First-principles data

r²SCAN on r²SCAN+rVV10 geometries predicts that a C atom (bonded to 3 H and C; 1.9 Å above the adsorbate-free surface's top heavy atom; one of 7 alike) of intact adsorbed Hf(NEt2)4 on (-111)-oriented monoclinic HfO2 after surface hydroxylation (2.3 × 10¹⁴ terminal and 2.3 × 10¹⁴ bridging OH groups/cm²) (coverage 0.57 per nm²) (remark: at best metastable, as a reacted form is lower) has a net Bader charge of the carbon atom in the ground state of -0.05 e, a QTAIM charge of C in the presence of the core hole, including the hole's charge of -1.09 e, a core-hole-induced increase in the adsorbate's Bader electron count (overestimates CT) of 0.09 and a range of initial-state C 1s core-level shifts among like atoms (max − min) of 0.36 eV.